Calculated properties

Compound & Space group & Case & Theory & Remark & Result \\
\hline
nitrogen substituting for oxygen together with added hydrogen near the amorphous HfO2/amorphous InGaZn4O7 interface & - & distance from interface 1 into the amorphous InGaZn4O7: 2.7 Å & TASK & one site in one model; a metastable level in HSE06; the glass itself may hold the carrier; the passivant doesn't stay bonded at the defect; includes a wider rearrangement of the stack; an unsure charge correction; its depth differs with its charge; the same calculation in HSE06 missed its lab check & transition level above valence band of amorphous InGaZn4O7 (+5/+4) 1.30 eV \\
individual Ga atom on the (100) surface of Pt & - & - & PBEsol & the same calculation in r2SCAN+rVV10 missed its lab check on barriers & hopping diffusion barrier in the easiest direction 1.007 eV; barrier for exchange with a surface atom 0.704 eV \\
amorphous In-Ga-Zn oxide (In:Ga:Zn = 2:3:1) & - & O atom (bonded to 2 In and 2 Ga; 3.75 Å from the defect) at an O vacancy holding one H (charge -1; as H on metal; the missing O was bonded to 1 In and 2 Ga; nearest metals In at 1.8 Å, Ga at 1.8 Å, Ga at 2.4 Å, Zn at 2.8 Å and In at 2.9 Å) & HSE06 on r2SCAN geometries & such values missed their lab check; a learned potential made the glass; metals trap two of the electrons, and in HSE06 such forms are almost never as stable as charge +1 & quadrupole coupling C_Q of ¹⁷O 3.98 MHz \\
m-hafnia & - & S_O–In_Hf center, net charge +3, at the O lattice position having 4 Hf atoms 2.14 to 2.25 Å away & r²SCAN & - & Bader charge of O (one atom 2.1 Å from the defect's centre) -1.28 e; Bader charge of O (mean over 3 atoms 2.2 Å from the defect's centre) -1.30 e; Bader charge of O (one atom 2.7 Å from the defect's centre, the lower in value of 2 sorts there) -1.33 e; Bader charge of O (one atom 2.7 Å from the defect's centre, the higher in value of 2 sorts there) -1.25 e; Bader charge of O (one atom 3.0 Å from the defect's centre) -1.31 e; Bader charge of Hf (one atom 3.1 Å from the defect's centre) 2.64 e \\
amorphous SiBCN with 8% H (modelled as Si28B24N54C8H10) & - & reaction B-C + CH3OH → B-OCH3 + H-C of one molecule with one B-C bond, lowest found in a search over such bonds & r2SCAN+rVV10 & barely checked against measurements; the glass is a bond-switching model; this glass's gap and easiest reactions may be those of defects; probably about 0.2 eV too low, to judge by coupled cluster on molecules; the molecule may have easier ways to react & transition-state energy (relative to the free gas and the empty glass) 0.82 eV \\
adsorbed SiH3CH3 splitting into adsorbed CH3 and adsorbed SiH3 on the Si-terminated (10-12) facet of NbSi2, precovered with 3.9 N(CH3)2 nm⁻² & - & supercell area of 1.53 nm² & harmonic transition-state theory on optB88-vdW//rev-vdW-DF2 & the same calculation in rev-vdW-DF2 missed its lab check on clean surfaces' barriers; an adsorbed state may be short-lived; the surface itself rearranges; the layer rearranges into a higher form than its reference, and a lower one may exist & log10 of the forward rate constant in s⁻¹ (200 °C) -14.5; log10 of the forward rate constant in s⁻¹ (300 °C) -10.3; log10 of the forward rate constant in s⁻¹ (400 °C) -7.3 \\
[RhCl(CO)2]2 + O2 + CH3OH thermal ALD of Rh on an Rh(111) substrate, reactants dosed in the order listed & - & doses: 10 Pa for 2 s then 100 Pa for 10 s then 100 Pa for 10 s, with 5 s purges & a mean-field microkinetic model on optB88-vdW//rev-vdW-DF2 (worse than guessing on published processes) & this model missed its lab check; the model has no sink for the precursor's carbon, so any that stays limits growth; no growth of Rh, with solid RhO2 favoured; that may be false, as this functional puts deposition too far uphill & net Rh growth per cycle (200 °C) 0.00 atoms/nm² \\
grain boundary diffusion of Se along the Σ5 (210)[001] symmetric tilt grain boundary in fcc Ag & - & - & r²SCAN & this method missed its lab check; may depend on the cell's width & activation energy in the easiest direction minus the bulk's -0.46 eV; activation energy in the easiest direction minus the bulk's, plus the segregation energy -0.87 eV \\
bare m-ZrO2(-111) surface & - & surface O atom (bonded to 2 Zr, and to Ta of the adsorbate; 0.1 Å above the adsorbate-free surface's top heavy atom) beside intact adsorbed TaCl5, coverage 0.75 × 10¹⁴ cm⁻² & r2SCAN+rVV10 & - & shortest bond length O-Zr 2.15 Å; longest bond length O-Zr 2.28 Å; bond length O-Ta (to the adsorbate) 1.88 Å \\
reaction MoO2(acac)2* → MoO2(CH3C(O)CC(CH3)O)(acac)* + H* on Mo(110) precovered with 5.7 CH3 per nm² & - & 1.75 nm² cell, acac: acetylacetonate & harmonic transition-state theory on r2SCAN+rVV10//rev-vdW-DF2 & the same calculation in rev-vdW-DF2 missed its lab check on clean surfaces' barriers; may be too fast, as any rise to the separated fragments isn't counted & log10 of the forward rate constant in s⁻¹ (200 °C) 7.7; log10 of the forward rate constant in s⁻¹ (300 °C) 8.7; log10 of the forward rate constant in s⁻¹ (400 °C) 9.4; log10 of the reaction probability per collision from the gas (300 °C, if the layer doesn't block it) 0.0 \\
aluminum nitride (AlN) & - & V_Al–Ga_Al center, charge -2, spin 1/2, about Cs symmetry, nucleus: N with 2 Al at 1.86 Å and 1 Ga at 1.92 Å, with the most spin & HSE06 & - & net p spin on the atom (in its PAW sphere) 0.520 electrons \\
Ti2AlN & P63/mmc & Os migration by the vacancy mechanism, on Al's site, paired with a vacancy of Al & r²SCAN & - & Bader charge of Os (at the transition state) -2.69 e; magnetic moment of Os (at the transition state) 0 μB; relaxation volume (at the transition state) -3.0 Å³; shortest Os-Ti distance (at the transition state) 2.51 Å; shortest Os-Al distance (at the transition state) 2.51 Å \\
product complex of the gas-phase ligand exchange Hf(N(CH3)2)4 + Al(CH3)3 → Hf(N(CH3)2)3(CH3) + Al(N(CH3)2)(CH3)2 & - & total electron spin 0 & ωB97X-D3(BJ) & - & Hf-N distance (bond that the reaction breaks) 2.37 Å; Hf-N Mayer bond order (bond that the reaction breaks) 0.45; Al-C distance (bond that the reaction breaks) 4.62 Å; Al-C Mayer bond order (bond that the reaction breaks) 0.00; Hf-C distance (bond that the reaction forms) 2.26 Å; Hf-C Mayer bond order (bond that the reaction forms) 1.08 \\
InGaZnO4 (space group R3m) with 4% W substitution on the In sublattice (4.9×10²⁰ cm⁻³) & - & Ga/Zn layer-ordered crystal, charge-neutral dopants repeated periodically, cell at the pristine-host r2SCAN lattice, dopant site 3m, spin-orbit omitted & LAK on r2SCAN geometries & not checked against measurements; the band is ill-defined, so it's taken as rigid; dopant states pin the Fermi level, so the carrier count is an estimate & Fermi level above the conduction band edge 0.588 eV \\
gaseous Te(SiMe3)2 & - & name: bis(trimethylsilyl)tellurium & binary-encounter-Bethe (BEB) theory on G0W0 levels//ωB97X-D3(BJ) & not checked against measurements & electron energy at the peak of the ionization cross section 63 eV \\
H at the Σ5 symmetric tilt grain boundary on the (310) plane with [001] tilt axis in fcc Al & - & area per solute atom of 1.01 nm² & r²SCAN & only its sign was checked against measurements & Rice-Wang change in the work of separation per solute atom (negative if embrittling) (solute at its most stable site on either fracture surface) -0.56 eV; change in the work of separation per area (solute at its most stable site on either fracture surface) -0.09 J/m² \\
a-HfO2/a-SiO2 stack & - & Si atom (bonded to 1 H at 1.49 Å and 3 O at 1.60 to 1.63 Å; bonded to the added H; 1.3 Å into the amorphous SiO2 from the interface) at an O vacancy with added H (charge +1; at the interface) in a stack & HSE06 & one small model of the interface & intrinsic-atomic-orbital (IAO) charge of Si (ground state) 1.60 e \\
Ti vacancy in a stack of monoclinic HfO2(010) between TiN(001) electrodes with 7.5 more O per nm² & - & electrode site coordinated to 6 N, 4.4 Å in from interface 1, density per area 9.4×10¹³ cm⁻² & r²SCAN & one site in one model; not checked against measurements & formation energy at the electrode's Fermi level (against hcp Ti) 3.80 eV \\
clean Cu2O(111) & - & surface Cu atom (bonded to O; 2.8 Å below the adsorbate-free surface's top heavy atom; one of 4 alike) beside reacted AlMe2Cl (split into CH3AlCl (on Cu and O) and CH3O (with O from the slab, with no bond to the surface)), coverage 0.81 × 10¹⁴ cm⁻² & r2SCAN ΔSCF on r2SCAN+rVV10 geometries & its lab check passed, but had no case like this; another termination may be more stable; the surface is metastable, as it has a lower form; other products may be lower; less sure for a transition metal in a compound & core-level Cu 2p3/2 binding-energy shift (relative to the substrate's own line) 0.17 eV; initial-state part of the Cu 2p3/2 shift (relative to the substrate's own line) 0.15 eV; final-state (screening) part of the Cu 2p3/2 shift (relative to the substrate's own line) 0.02 eV \\
molybdenum phosphide (MoP) & P-6m2 & Cr diffusion via vacancies, replacing molybdenum, with a molybdenum-site vacancy as its partner & PBEsol on r2SCAN geometries & not checked against measurements; activation energies built on it missed their lab check & migration barrier (within the (001) plane) 4.10 eV; upper bound on the migration barrier (in all three dimensions) 5.65 eV; top of the highest hop in which the guest moves (above the lowest guest-vacancy pair) 2.78 eV \\
α-cristobalite SiO2(101) with 4.9 Q³ silanols/nm² & - & O atom (in C4FeO4; bonded to C; O-C 1.14 Å; one of 2 alike) of the adsorbed product of the step Fe(CO)5 → Fe(CO)4* + CO, coverage 0.61 × 10¹⁴ cm⁻² & HSE06 ΔSCF on r2SCAN+rVV10 geometries & not checked against measurements; the product may have lower forms; less sure, as electrons probably drifted into a level that the hole pulls down & core-level O 1s binding-energy shift (relative to O bonded to C in gaseous Fe(CO)5, a mean over 5 such atoms) -0.80 eV \\
SiI2* → SiI* + I* on Si-terminated TaSi2(10-12) with 15.7 Si/nm² preadsorbed & - & supercell area of 1.53 nm² & optB88-vdW//rev-vdW-DF2 & not checked against measurements; the surface itself rearranges; the layer rearranges into a lower form than its reference; the layer is metastable & reaction energy (each species adsorbed separately) -0.23 eV \\
alpha-aluminum oxide & R-3c & Be_Al center, charge 0, spin 1/2, about C1 symmetry, nucleus: Al with 6 O at 1.85 to 1.96 Å, 1.9 Å from the atom with the most spin & r2SCAN on HSE06 geometries & the isotropic part lacks core polarization & isotropic ²⁷Al hyperfine coupling a -17.6 MHz; axial ²⁷Al hyperfine coupling b (A∥ = a + 2b) 0.83 MHz \\
gaseous TiClBr2 & - & name: dibromochlorotitanium & binary-encounter-Bethe (BEB) theory on G0W0 levels//ωB97X-D3(BJ) & not checked against measurements & peak total electron-impact ionization cross section 15.2 Å²; electron energy at the peak of the ionization cross section 66 eV \\